First-principles data

Cu3Au-type TiPt$_{3}$, Nb-on-Ti substitution, substituted fraction x = 1/8 by DFT-r2SCAN => lattice constant a 3.928 Å, mean distance from the doped site to its 12 nearest neighbours 2.783 Å, change in volume per atom 0.557 %
trigonal Zr$_{6}$PdBi$_{2}$ (P31m) by DFT-r2SCAN => lattice constant a 7.954 Å, lattice constant c 3.740 Å
ordered ZrS$_{0.5}$Se$_{1.5}$, As-on-Se substitution (site 3 of 3) in a sheet, substituted fraction x = 1/18 by DFT-r2SCAN => lattice constant a 3.766 Å, lattice constant b 6.521 Å, height between the outermost atoms 3.203 Å, mean distance from the doped site to its 3 nearest neighbours 2.667 Å, change in area per atom -0.773 %
In3Al3As4Sb2 (Cm) by DFT-r2SCAN => lattice constant a 15.86 Å, lattice constant b 4.260 Å, lattice constant c 10.22 Å
kesterite-type copper zinc germanium sulfide, Na-on-Ge substitution, substituted fraction x = 1/4 by DFT-r2SCAN => lattice constant a 5.316 Å, lattice constant c 10.73 Å, mean distance from the doped site to its 4 nearest neighbours 2.564 Å, change in volume per atom 2.274 %
orthorhombic In$_{7}$P$_{3}$As$_{3}$Sb (Imm2), Se-on-P substitution (site 2 of 3), substituted fraction x = 1/6 by DFT-r2SCAN => lattice constant a 4.342 Å, lattice constant b 4.337 Å, lattice constant c 42.77 Å, mean distance from the doped site to its 4 nearest neighbours 2.747 Å, change in volume per atom 2.155 %
tetragonal Cs$_{2}$TeI$_{4}$ (I4/mmm), Sb-on-Te substitution, substituted fraction x = 1/4 by DFT-r2SCAN => lattice constant a 8.666 Å, lattice constant c 10.11 Å, mean distance from the doped site to its 4 nearest neighbours 3.033 Å, change in volume per atom 0.381 %
rhombohedral La$_{8}$As$_{3}$Se$_{5}$ (R-3m) by DFT-r2SCAN => lattice constant a 8.682 Å, lattice constant c 21.32 Å
tetragonal calcium tungstate, Hf-on-Ca substitution, with 10% hafnium by DFT-r2SCAN => lattice constant a 5.203 Å, lattice constant c 11.23 Å, mean distance from the doped site to its 8 nearest neighbours 2.222 Å, change in volume per atom -2.491 %
orthorhombic Ni$_{6}$AgIn$_{4}$Bi (Imm2), Co-on-Ni substitution (site 1 of 2), substituted fraction x = 1/18 by DFT-r2SCAN => lattice constant a 5.210 Å, lattice constant b 8.755 Å, lattice constant c 9.004 Å, mean distance from the doped site to its 10 nearest neighbours 2.620 Å, change in volume per atom -0.085 %
tetragonal Nb$_{3}$Au (P4/mmm) by DFT-r2SCAN => lattice constant a 3.382 Å, lattice constant c 6.231 Å
rhombohedral Mo$_{3}$Co$_{3}$Al$_{2}$ (R32), Sn-on-Al substitution, substituted fraction x = 1/8 by DFT-r2SCAN => lattice constant a 6.991 Å, lattice constant c 7.610 Å, mean distance from the doped site to its 13 nearest neighbours 2.809 Å, change in volume per atom 1.422 %
Ca2HfThBr12 (Pmm2) by rVV10 => lattice constant a 4.007 Å, lattice constant b 9.101 Å, lattice constant c 12.60 Å
Sr4SbP2 (I-42d), As substituting for Sb, 1 in 4 by DFT-r2SCAN => lattice constant a 9.514 Å, lattice constant c 9.402 Å, mean distance from the doped site to its 8 nearest neighbours 3.262 Å, change in volume per atom -1.591 %
tetragonal K$_{2}$CdSiTe$_{4}$ (I-42m) by DFT-HSE06 => lattice constant a 8.666 Å, lattice constant c 7.243 Å, density 4.452 g/cm³, mean distance to the nearest neighbour 2.843 Å, shortest distance between two atoms 2.535 Å
tetragonal Ti$_{2}$TaNbC$_{4}$ (I4/mmm) by DFT-r2SCAN => lattice constant a 4.412 Å, lattice constant c 8.792 Å
MgHfZn11 (P-1), Cd substituting for Zn (site 5 of 7), 1 in 22 by DFT-r2SCAN => lattice constant a 5.355 Å, lattice constant b 6.618 Å, lattice constant c 6.716 Å, mean distance from the doped site to its 12 nearest neighbours 2.880 Å, change in volume per atom 2.812 %
Hf3Rh2NiInAl2 (Cm) by DFT-r2SCAN => lattice constant a 7.349 Å, lattice constant b 12.64 Å, lattice constant c 3.271 Å
WSTe (Pm) by r2SCAN+D3(BJ) => lattice constant a 5.752 Å, lattice constant b 3.357 Å, lattice constant c 7.342 Å, density 8.724 g/cm³, mean distance to the nearest neighbour 2.505 Å, β of the conventional cell 112.7 °
hexagonal Ti$_{6}$Al$_{2}$P (P-62m) by DFT-r2SCAN => lattice constant a 7.130 Å, lattice constant c 3.310 Å
thoreaulite (Ta$_{2}$SnO$_{6}$) by DFT-HSE06 => lattice constant a 17.27 Å, lattice constant b 4.866 Å, lattice constant c 5.566 Å, density 8.188 g/cm³, mean distance to the nearest neighbour 1.929 Å, β of the conventional cell 91.59 °
alpha-copper(II) orthovanadate, Nb-on-vanadium substitution, substituted fraction x = 1/4 by DFT-r2SCAN => lattice constant a 5.158 Å, lattice constant b 5.432 Å, lattice constant c 6.550 Å, mean distance from the doped site to its 4 nearest neighbours 1.860 Å, change in volume per atom 2.484 %
hexagonal CsScS$_{2}$ (P6$_{3}$/mmc), In-on-Sc substitution, substituted fraction x = 1/8 by DFT-HSE06 => lattice constant a 3.890 Å, lattice constant c 15.84 Å, mean distance from the doped site to its 6 nearest neighbours 2.666 Å, change in volume per atom 0.640 %
LiNbO3-type zinc metastannate (R3c), Ag-on-Sn substitution, substituted fraction x = 1/8 by DFT-r2SCAN => lattice constant a 5.271 Å, lattice constant c 14.02 Å, mean distance from the doped site to its 6 nearest neighbours 2.110 Å, change in volume per atom 0.036 %
cubic Ti$_{3}$Sn (Pm-3m), Zn-on-Sn substitution, substituted fraction x = 1/8 by DFT-r2SCAN => lattice constant a 4.135 Å, mean distance from the doped site to its 12 nearest neighbours 2.873 Å, change in volume per atom -1.404 %
HfPtSe3Te (Cm) by r2SCAN+D3(BJ) => lattice constant a 25.88 Å, lattice constant b 3.765 Å, lattice constant c 6.271 Å, density 8.180 g/cm³, mean distance to the nearest neighbour 2.569 Å, β of the conventional cell 101.2 °
orthorhombic Ba$_{5}$InSi$_{2}$ (Fmmm), Cd-on-In substitution, substituted fraction x = 1/4 by DFT-r2SCAN => lattice constant a 12.20 Å, lattice constant b 12.20 Å, lattice constant c 17.46 Å, mean distance from the doped site to its 8 nearest neighbours 3.763 Å, change in volume per atom 0.288 %
In4AlP3Sb2 (Imm2) by DFT-HSE06 => lattice constant a 4.281 Å, lattice constant b 4.308 Å, lattice constant c 30.36 Å, density 4.879 g/cm³, mean distance to the nearest neighbour 2.600 Å, mean distance from Al to its 4 nearest neighbours 2.553 Å
Sr4SnP (P4/mmm) by DFT-r2SCAN => lattice constant a 5.392 Å, lattice constant c 7.644 Å, density 3.736 g/cm³, mean distance to the nearest neighbour 3.263 Å, shortest distance between two atoms 3.242 Å
monoclinic Hf$_{2}$Nb$_{2}$CN$_{3}$ (P2/m) by DFT-r2SCAN => lattice constant a 5.347 Å, lattice constant b 3.103 Å, lattice constant c 5.458 Å
WAlO4 (C2/m), Zn substituting for Al, 1 in 8 by DFT-r2SCAN => lattice constant a 9.139 Å, lattice constant b 5.767 Å, lattice constant c 4.574 Å, mean distance from the doped site to its 6 nearest neighbours 2.049 Å, change in volume per atom 1.404 %
monoclinic yttrium oxyorthogermanate (C2/c), P-on-Ge substitution, substituted fraction x = 1/4 by DFT-r2SCAN => lattice constant a 14.73 Å, lattice constant b 6.852 Å, lattice constant c 10.57 Å, mean distance from the doped site to its 4 nearest neighbours 1.547 Å, change in volume per atom 0.288 %